Task: estimate the DFT-r2SCAN result for ScPdAu [I4mm].
Answer: density of states within about 0.4 eV of the Fermi level 0.489 states/eV per atom and highest zone-centre vibration of the computed cell 238.6 cm⁻¹

Q: What does DFT-r2SCAN give for CsK3Au2BiSb [Pm]?
A: The highest zone-centre vibration of the computed cell is 169.2 cm⁻¹ and the energy of mixing from CsK3Au2Sb2 and CsK3Au2Bi2 in the Pm structure is 1.264 meV/atom.

Task: estimate the DFT-PBEsol result for BaF4Ge [P4/mmm, no. 123] (remark: doubtful: the cell is unstable against strain in DFT).
Answer: Young's modulus (Hill average) 44.80 GPa and Poisson's ratio (Hill average) 0.401

Q: What does SevenNet-0 (machine-learned potential) give for AlGa4P2Sb3 [R3m, no. 160] (remark: without LO-TO splitting)?
A: The highest zone-center phonon frequency is 334 cm⁻¹.